r2SCAN on HSE06 geometries run on hexagonal gallium(III) nitride, F–In defect pair (FN–InGa), charge +1, spin 1/2, about Cs symmetry, nucleus: Ga with 4 N at 1.93 to 1.97 Å, 5.52 Å from the atom with the most spin, mean of 2 alike (remark: this charge is never the stable one) finished: quadrupole coupling eQVzz/h of ⁶⁹Ga = 8.42 MHz, net spin on the atom (in its Voronoi cell) = 0.003 electrons
PBEsol on HSE06 geometries run on monoclinic gallia, Pd dopant on a Ga site (PdGa), charge -1, spin 1, on the Ga site with 6 O at a mean 2.00 Å, about Cs symmetry, nucleus: Ga with 4 O at 1.84 Å, 3.29 Å from the atom with the most spin (remark: the sign means little, as η is near 1) finished: quadrupole coupling eQVzz/h of ⁶⁹Ga = -20.8 MHz